Calculations on sodium at the barium position (NaBa) (site 2 of 4) in Ba5CrN5 in C2/m (site fraction 1/20) with optPBE-vdW yield a total spin moment per cell of 1 μB and a largest local magnetic moment (spin contribution) of 0.029 μB.
Calculations on mercury at the aluminum position (HgAl) in AgAlSSe in I212121 (site fraction 1/8) with DFT-PBEsol (remark: doubtful) yield a total spin moment per cell of 0.368 μB and a largest local magnetic moment (spin contribution) of 0.062 μB.
With DFT (r2SCAN), we obtain for a neutral Cd vacancy in MgCdZn2O4 in R3m (32-atom cell) a total spin moment per cell of 1.985 μB and a largest local magnetic moment (spin contribution) of 0.503 μB.
With DFT (r2SCAN), we obtain for N substituting for O (site 2 of 8) in Hf3ZrO8 in Pm (1 in 16) a total spin moment per cell of 1 μB and a largest local magnetic moment (spin contribution) of 0.720 μB.
With DFT-PBEsol, we obtain for calcium at the yttrium position (CaY) in YInAlN3 in P21 (site fraction 1/6) a total spin moment per cell of 0.985 μB and a largest local magnetic moment (spin contribution) of 0.201 μB.
Calculations on a neutral phosphorus vacancy defect (VP) (site 5 of 7) in Ga4B3P7 in Cm (cell size N_atoms = 42) with DFT (r2SCAN) yield a total spin moment per cell of 1 μB and a largest local magnetic moment (spin contribution) of 0.334 μB.
With DFT (r2SCAN), we obtain for chlorine at the sulfur position (ClS) (site 3 of 4) in AgS2 in Cc (site fraction 1/32) a total spin moment per cell of 1 μB and a largest local magnetic moment (spin contribution) of 0.249 μB.
Calculations on lutetium at the vanadium position (Lu_V) in monoclinic lanthanum orthovanadate (site fraction 1/4) with OFR2 yield a total spin moment per cell of 2 μB and a largest local magnetic moment (spin contribution) of 0.794 μB.
With r²SCAN+D3(BJ), we obtain for tin at the aluminum position (SnAl) (site 2 of 2) in Ga4Al4PAs7 in R3 (site fraction 1/8) a total spin moment per cell of 0.926 μB and a largest local magnetic moment (spin contribution) of 0.090 μB.
With DFT (r2SCAN), we obtain for chlorine at the carbon position (ClC) in silver tetracyanoborate in P-43m (site fraction 1/12) a total spin moment per cell of 1 μB and a largest local magnetic moment (spin contribution) of 0.619 μB.
Calculations on palladium at the magnesium position (PdMg) in cubic magnesium dioxide (site fraction 1/16) with r²SCAN+D3(BJ)-ATM yield a total spin moment per cell of 2 μB and a largest local magnetic moment (spin contribution) of 1.299 μB.
Calculations on antimony at the sulfur position (SbS) (site 3 of 3) in Ca6S5 in C2/m (site fraction 1/15) with DFT (r2SCAN) yield a total spin moment per cell of 1 μB and a largest local magnetic moment (spin contribution) of 0.030 μB.
Calculations on a neutral oxygen vacancy defect (Va_O) (next to 3 V) in SrV2O5 in P21/m (cell size N_atoms = 32) with vdW-DF-cx yield a total spin moment per cell of 0.000 μB and a largest local magnetic moment (spin contribution) of 0.936 μB.
Calculations on germanium at the nitrogen position (GeN) in cadmium carbodiimide in R-3m (with 6.25% germanium) with DFT-PBEsol (remark: doubtful) yield a total spin moment per cell of 0.375 μB and a largest local magnetic moment (spin contribution) of 0.029 μB.
Calculations on antimony at the tellurium position (SbTe) (site 4 of 4) in MgCd2SeTe2 in P3m1 (site fraction 1/12) with DFT-PBEsol (remark: doubtful: the moment doesn't fit the electron count, so bands are partly filled on this k-mesh) yield a total spin moment per cell of 0.555 μB and a largest local magnetic moment (spin contribution) of 0.112 μB.
With DFT (LDA), we obtain for a neutral Se-on-Sb antisite (5-fold site) in KSb2Se4 in P-1 (28-atom cell) a total spin moment per cell of 0.956 μB and a largest local magnetic moment (spin contribution) of 0.218 μB.